Calculated properties

PBEsol predicts that the band of the scissor of PH2 bonded to Si (one mode per cell) at the reacting site after the step PH3(g) → PH2* + H* (at the two atoms of one dimer (bare Si and bare C)) on bare Si(001)-2×1 (lateral cell size 2.4 nm²) (remark: not checked against measurements; the product may have lower forms; rough, from few k-points) has an IR intensity per cell summed over both in-plane directions of 10 km/mol.